DFT results

* 2H-WS2 (P63/mmc) with Mo on 4.17% of the W sites (7.7×10²⁰ cm⁻³), bulk layered crystal, periodic array of neutral dopants, at the undoped r2SCAN+rVV10 lattice, no spin-orbit coupling: HSE06 on r2SCAN+rVV10 geometries (remark: not checked against measurements) number of mobile carriers per dopant in the bands of the host 0.00, theoretical energy gap of the pure host crystal 1.576 eV, theoretical doped-supercell band gap (filled to empty bands, sampled k-points) 1.546 eV
* tin-doped R3m InGaZnO$_4$ with a dopant concentration of 3.1×10²¹ cm⁻³ (25% of the zinc sites), crystalline, Ga and Zn in distinct layers, ordered neutral dopants, lattice constants fixed at pristine r2SCAN values, dopant site symmetry m, SOC neglected: LAK on r2SCAN geometries (remark: not checked against measurements; the host is distorted throughout the cell; another form is close in energy, and other methods may prefer it; one dopant per cell can't show mixed charge states) number of mobile carriers per dopant in the bands of the host 0.00
* O-doped AlSb (F-43m, 6.25% of Sb sites substituted, 1.1×10²¹ cm⁻³), periodic charge-neutral dopants, lattice of the undoped crystal from vdW-corrected r2SCAN (rVV10), site point group 3m, no spin-orbit coupling: r²SCAN (remark: not checked against measurements; one dopant per cell can't show mixed charge states) number of mobile carriers per dopant in the bands of the host 0.00
* MgZnO$_2$ (Pmc21) with 6.25% of the Zn sites occupied by W (1.3×10²¹ cm⁻³), ordered alloy, periodic array of neutral dopants, at the undoped r2SCAN lattice, site symmetry 1, no spin-orbit coupling: LAK on r2SCAN geometries (remark: not checked against measurements; another form is close in energy, and other methods may prefer it; one dopant per cell can't show mixed charge states) number of mobile carriers per dopant in the bands of the host 0.00
* Zn$_2$SnO$_4$ (P$_{4122}$) with Zr at 6.25% of the Sn positions and a dopant density of 7.7×10^20 cm^-3, non-SOC calculation, ordered array of neutral impurities, host at its undoped r2SCAN lattice constants: r²SCAN (remark: not checked against measurements) number of mobile carriers per dopant in the bands of the host 0.00
* MgZnO$_2$ (Pmc21) with 6.25% of the Zn sites occupied by Mo (1.3×10²¹ cm⁻³), ordered alloy, periodic array of neutral dopants, at the undoped r2SCAN lattice, site symmetry 1, no spin-orbit coupling: HSE06 on r2SCAN geometries (remark: not checked against measurements; another form is close in energy, and other methods may prefer it; one dopant per cell can't show mixed charge states) number of mobile carriers per dopant in the bands of the host 0.00
* α-Ga2O3 (R-3c) with Sb on 1.56% of the Ga sites (6.5×10²⁰ cm⁻³), periodic array of neutral dopants, at the undoped r2SCAN lattice, no spin-orbit coupling: r²SCAN (remark: not checked against measurements; one dopant per cell can't show mixed charge states) number of mobile carriers per dopant in the bands of the host 0.00
* heavily doped β-Ga$_2$O$_3$ (C2/m) in which V occupies 1.67% of the Ga positions (N_V = 6.3×10²⁰ cm⁻³), neutral dopant in a periodic supercell, site coordinated by 6 O, undoped r2SCAN lattice parameters, without SOC: r²SCAN (remark: not checked against measurements; one dopant per cell can't show mixed charge states) number of mobile carriers per dopant in the bands of the host 0.00
* 4H-SiC:V (P63mc, [V] = 1.3×10²¹ cm⁻³, 2.78% of C sites), dopants neutral and periodically repeated, site with 4 Si nearest neighbours (hexagonal), cell held at the undoped r2SCAN lattice, Wyckoff site symmetry m, SOC off: HSE06 on r2SCAN geometries (remark: not checked against measurements; another form is close in energy, and other methods may prefer it; one dopant per cell can't show mixed charge states) number of mobile carriers per dopant in the bands of the host 0.00
* tin-doped diamond (Fd-3m, 3.12% of C sites substituted, 5.5×10²¹ cm⁻³), non-SOC calculation, ordered array of neutral impurities, host at its undoped r2SCAN lattice constants: LAK on r2SCAN geometries (remark: not checked against measurements) number of mobile carriers per dopant in the bands of the host 0.00
* β-Ga$_2$O$_3$:As (C2/m) with [As] = 1.6×10²¹ cm⁻³ (4.17% of the Ga sites), ordered neutral dopants, site CN = 6 (O neighbors), undoped-host lattice (r2SCAN), site sym. m, w/o SOC: r²SCAN (remark: not checked against measurements; another form is close in energy, and other methods may prefer it; one dopant per cell can't show mixed charge states) number of mobile carriers per dopant in the bands of the host 0.00
* cubic In$_2$O$_3$ (space group Ia-3) in which Se replaces 2.08% of the O atoms (9.5×10²⁰ cm⁻³), non-SOC calculation, ordered array of neutral impurities, host at its undoped r2SCAN lattice constants: LAK on r2SCAN geometries (remark: not checked against measurements) number of mobile carriers per dopant in the bands of the host 0.00
* 2H-MoS$_2$ (P63/mmc) with a substitutional C_S density of 7.7×10²⁰ cm⁻³ (2.08% of the S sublattice), layered bulk, neutral dopants in a periodic supercell, undoped r2SCAN+rVV10 lattice parameters, without SOC: TASK on r2SCAN+rVV10 geometries (remark: not checked against measurements; one dopant per cell can't show mixed charge states) number of mobile carriers per dopant in the bands of the host 0.00
* P63mc phase of AlN incorporating 1.3×10²¹ P atoms per cm³ in place of 2.78% of its N atoms, non-SOC calculation, ordered array of neutral impurities, host at its undoped r2SCAN lattice constants: TASK on r2SCAN geometries (remark: not checked against measurements) number of mobile carriers per dopant in the bands of the host 0.00
* 2H-WSe$_2$ (P63/mmc) with a substitutional C_Se density of 6.7×10²⁰ cm⁻³ (2.08% of the Se sublattice), layered bulk, neutral dopants in a periodic supercell, undoped r2SCAN+rVV10 lattice parameters, without SOC: LAK on r2SCAN+rVV10 geometries (remark: not checked against measurements; one dopant per cell can't show mixed charge states) number of mobile carriers per dopant in the bands of the host 0.00
* P63mc phase of AlN incorporating 1.3×10²¹ Y atoms per cm³ in place of 2.78% of its Al atoms, non-SOC calculation, ordered array of neutral impurities, host at its undoped r2SCAN lattice constants: LAK on r2SCAN geometries (remark: not checked against measurements) number of mobile carriers per dopant in the bands of the host 0.00
* Zn$_2$SnO$_4$ (P$_{4122}$) with 12.5% Zr substitution for Sn (1.5×10²¹ cm⁻³), non-SOC calculation, ordered array of neutral impurities, host at its undoped r2SCAN lattice constants: LAK on r2SCAN geometries (remark: not checked against measurements) number of mobile carriers per dopant in the bands of the host 0.00
* InP (F-43m) with Tl on 3.12% of the In sites (6.1×10²⁰ cm⁻³), periodic array of neutral dopants, at the undoped r2SCAN+rVV10 lattice, no spin-orbit coupling: r²SCAN (remark: not checked against measurements) number of mobile carriers per dopant in the bands of the host 0.00
* cubic In$_2$O$_3$ (space group Ia-3) in which Bi replaces 1.56% of the In atoms (4.8×10²⁰ cm⁻³), ordered neutral dopants, site CN = 6 (O neighbors), undoped-host lattice (r2SCAN), site sym. -3, w/o SOC: TASK on r2SCAN geometries (remark: not checked against measurements; another form is close in energy, and other methods may prefer it; one dopant per cell can't show mixed charge states) number of mobile carriers per dopant in the bands of the host 0.00
* InSb (F-43m) with Bi on 6.25% of the Sb sites (9.0×10²⁰ cm⁻³), periodic array of neutral dopants, at the undoped r2SCAN+rVV10 lattice, no spin-orbit coupling: HSE06 on r2SCAN geometries (remark: not checked against measurements) number of mobile carriers per dopant in the bands of the host 0.00, theoretical energy gap of the pure host crystal 0.315 eV, theoretical doped-supercell band gap (filled to empty bands, sampled k-points) 0.231 eV
* β-Ga$_2$O$_3$:Mn (C2/m) with [Mn] = 3.2×10²¹ cm⁻³ (8.33% of the Ga sites), ordered neutral dopants, site CN = 6 (O neighbors), undoped-host lattice (r2SCAN), site sym. m, w/o SOC: LAK on r2SCAN geometries (remark: not checked against measurements; another form is close in energy, and other methods may prefer it; one dopant per cell can't show mixed charge states) number of mobile carriers per dopant in the bands of the host 0.00
* 2H-MoS2 (P63/mmc) with Si on 2.08% of the S sites (7.7×10²⁰ cm⁻³), bulk layered crystal, periodic array of neutral dopants, at the undoped r2SCAN+rVV10 lattice, no spin-orbit coupling: HSE06 on r2SCAN+rVV10 geometries (remark: not checked against measurements; one dopant per cell can't show mixed charge states) number of mobile carriers per dopant in the bands of the host 0.00
* cubic SrTiO3 (Pm-3m) with Si on 6.25% of the Ti sites (1.0×10²¹ cm⁻³), periodic array of neutral dopants, at the undoped r2SCAN lattice, no spin-orbit coupling: LAK on r2SCAN geometries (remark: not checked against measurements) number of mobile carriers per dopant in the bands of the host 0.00
* β-Ga$_2$O$_3$:V (C2/m) with [V] = 3.2×10²¹ cm⁻³ (8.33% of the Ga sites), neutral dopant in a periodic supercell, site coordinated by 6 O, undoped r2SCAN lattice parameters, without SOC: r²SCAN (remark: not checked against measurements; one dopant per cell can't show mixed charge states) number of mobile carriers per dopant in the bands of the host 0.00
* P63mc phase of AlN incorporating 3.0×10²¹ Sn atoms per cm³ in place of 6.25% of its Al atoms, non-SOC calculation, ordered array of neutral impurities, host at its undoped r2SCAN lattice constants: HSE06 on r2SCAN geometries (remark: not checked against measurements; one dopant per cell can't show mixed charge states) number of mobile carriers per dopant in the bands of the host 0.00
* β-Ga2O3 (C2/m) with Se on 4.17% of the Ga sites (1.6×10²¹ cm⁻³), periodic array of neutral dopants, site beside 4 O, at the undoped r2SCAN lattice, site symmetry m, no spin-orbit coupling: r²SCAN (remark: not checked against measurements; another form is close in energy, and other methods may prefer it; one dopant per cell can't show mixed charge states) number of mobile carriers per dopant in the bands of the host 0.00
* P63mc phase of GaN incorporating 1.2×10²¹ B atoms per cm³ in place of 2.78% of its Ga atoms, non-SOC calculation, ordered array of neutral impurities, host at its undoped r2SCAN lattice constants: HSE06 on r2SCAN geometries (remark: not checked against measurements) number of mobile carriers per dopant in the bands of the host 0.00, theoretical energy gap of the pure host crystal 3.199 eV, theoretical doped-supercell band gap (filled to empty bands, sampled k-points) 3.138 eV
* α-Ga$_2$O$_3$ (R-3c) doped with Al on 1.56% of the Ga sites (6.5×10²⁰ cm⁻³), non-SOC calculation, ordered array of neutral impurities, host at its undoped r2SCAN lattice constants: r²SCAN (remark: not checked against measurements) number of mobile carriers per dopant in the bands of the host 0.00
* 2H-MoSe$_2$ (P63/mmc) with a substitutional Si_Se density of 6.7×10²⁰ cm⁻³ (2.08% of the Se sublattice), layered bulk, neutral dopants in a periodic supercell, undoped r2SCAN+rVV10 lattice parameters, without SOC: LAK on r2SCAN+rVV10 geometries (remark: not checked against measurements; one dopant per cell can't show mixed charge states) number of mobile carriers per dopant in the bands of the host 0.00
* cubic SrTiO3 (Pm-3m) with Mo on 3.7% of the Ti sites (6.2×10²⁰ cm⁻³), periodic array of neutral dopants, at the undoped r2SCAN lattice, site symmetry 4/mmm, no spin-orbit coupling: LAK on r2SCAN geometries (remark: not checked against measurements; another form is close in energy, and other methods may prefer it; one dopant per cell can't show mixed charge states) number of mobile carriers per dopant in the bands of the host 0.00
* Zn$_2$SnO$_4$ (P$_{4122}$) with 6.25% Ta substitution for Zn (1.5×10²¹ cm⁻³), ordered neutral dopants, site CN = 6 (O neighbors), undoped-host lattice (r2SCAN), site sym. 1, w/o SOC: HSE06 on r2SCAN geometries (remark: not checked against measurements; one dopant per cell can't show mixed charge states) number of mobile carriers per dopant in the bands of the host 0.00
* 2H-WSe2 (P63/mmc) with S on 1% of the Se sites (3.2×10²⁰ cm⁻³), bulk layered crystal, periodic array of neutral dopants, at the undoped r2SCAN+rVV10 lattice, no spin-orbit coupling: LAK on r2SCAN+rVV10 geometries (remark: not checked against measurements) number of mobile carriers per dopant in the bands of the host 0.00